With HSE06, we obtain for a (100) film of AuAg$_4$In (about 13 Å thick (on the ordered crystal's own axes)) a theoretical band gap of 0.00 eV.
With PBEsol, we obtain for a neutral H vacancy in BaAlSnH (P3m1) (36-atom cell, from the pure elements) (remark: doubtful) a formation energy of 0.77 eV.
With LDA, we obtain for a (100) film of YNi$_2$Zn$_4$ (about 10 Å thick (on the ordered crystal's own axes), with Mg for the outermost Zn) a work function of 3.72 eV.
With r2SCAN+rVV10, we obtain for the (110) surface of Sc3Co2Pd (P4/mmm) (6.7 Å film) (remark: doubtful) a density of states within about 0.2 eV of the Fermi level of 0.604 states/eV per atom.
With r2SCAN+D3(BJ), we obtain for the (10-11) surface of WN2 (P6422) (15.8 Å film) a theoretical smallest direct gap of 0.455 eV.
Calculations on rhombohedral La$_3$Y$_5$S$_8$ (R$\bar{3}$m) with r2SCAN+SOC yield a density of states within about 0.4 eV of the Fermi level of 0.482 states/eV per atom.
Calculations on the (110) surface of Cd2SeTe (Pmc21) (11.5 Å film) with vdW-DF3-opt1 yield an electron affinity of 4.57 eV.
With rev-vdW-DF2, we obtain for trigonal HfZrAsP (11$\bar{2}$0) (P$\bar{3}$m1) (5.5 Å film) a work function of 4.34 eV.
Calculations on hexagonal TiIrGe (P$\bar{6}$2m) with r2SCAN yield a volume of 15.3 Å³/atom.
Calculations on tetragonal TiV$_3$Mo$_8$ (P$\bar{4}$m2) with r2SCAN yield a lattice constant a of 5.179 Å, a lattice constant c of 7.323 Å, a density of 8.184 g/cm³, a mean distance to the nearest neighbour of 2.726 Å and a mean distance from V to its 16 nearest neighbours of 3.069 Å.
With r2SCAN+D3(BJ), we obtain for F$_\text{O}$ (site 1 of 4) in orthorhombic strontium tin oxide (C222$_1$) (1 in 24) a substitution energy of 0.77 eV.
Calculations on Br substituting for Te (site 2 of 5) in WMo3Se3Te5 (P1) (1 in 10) with PBEsol yield a theoretical widest gap near the Fermi level of 0.504 eV and a theoretical gap between filled and empty levels of 0.000 eV.